DFT results

HSE06 on r2SCAN geometries gives an O atom (neighbours Ga at 1.88 Å (which has 4 O), Ga at 1.95 Å (4 O), Ga at 2.02 Å (4 O); 1.68 Å from the defect) at an O vacancy (charge +2; the missing O was bonded to 1 In and 2 Ga; nearest metals Ga at 1.9 Å, Ga at 2.0 Å, In at 2.4 Å, Ga at 3.3 Å and Ga at 3.5 Å) in low-density a-InGaZnO<sub>4</sub> (ρ = 4.75 g/cm³) (remark: such values missed their lab check; a learned potential made the glass) a nuclear quadrupole coupling constant C_Q of ¹⁷O of 6.03 MHz and a quadrupole asymmetry parameter η of 0.29.